Computed values

Pd$_6$BiSb$_2$ [#189] / r2SCAN / reflectivity (450 nm) 42 % / reflectivity (550 nm) 52 % / reflectivity (633 nm) 55 % / reflectivity (650 nm) 55 %
NbCuIn [#107] / r2SCAN / reflectivity (450 nm) 50 % / reflectivity (550 nm) 47 % / reflectivity (633 nm) 48 % / reflectivity (650 nm) 48 %
Ti$_3$Nb$_2$C$_4$ [#12] / r2SCAN / reflectivity (450 nm) 47 % / reflectivity (550 nm) 51 % / reflectivity (633 nm) 50 % / reflectivity (650 nm) 50 %
Pd$_4$Au$_3$Pb [#139] / r2SCAN / reflectivity (450 nm) 53 % / reflectivity (550 nm) 58 % / reflectivity (633 nm) 60 % / reflectivity (650 nm) 59 %
Y$_3$AuAl$_2$ [#123] / r2SCAN / reflectivity (450 nm) 55 % / reflectivity (550 nm) 60 % / reflectivity (633 nm) 57 % / reflectivity (650 nm) 57 %
VIr$_3$ [#59] / r2SCAN / reflectivity (450 nm) 68 % / reflectivity (550 nm) 66 % / reflectivity (633 nm) 64 % / reflectivity (650 nm) 64 %
YIrBi [#216] / r2SCAN+rVV10 / reflectivity (450 nm) 47 % / reflectivity (550 nm) 36 % / reflectivity (633 nm) 38 % / reflectivity (650 nm) 36 %
MgGaSi [#62] / r2SCAN / reflectivity (450 nm) 69 % / reflectivity (550 nm) 61 % / reflectivity (633 nm) 62 % / reflectivity (650 nm) 63 %
La2Rh3Cu [R-3m] / r2SCAN / reflectivity (450 nm) 51 % / reflectivity (550 nm) 54 % / reflectivity (633 nm) 61 % / reflectivity (650 nm) 61 %
V8Mo4Cr [C2/m] / r2SCAN / reflectivity (450 nm) 57 % / reflectivity (550 nm) 60 % / reflectivity (633 nm) 61 % / reflectivity (650 nm) 61 %
CaPt$_2$AlSi [#119] / r2SCAN / reflectivity (450 nm) 55 % / reflectivity (550 nm) 71 % / reflectivity (633 nm) 74 % / reflectivity (650 nm) 74 %
V$_2$CTe$_2$ [#164] / r2SCAN+rVV10 / reflectivity (450 nm) 48 % / reflectivity (550 nm) 40 % / reflectivity (633 nm) 52 % / reflectivity (650 nm) 52 %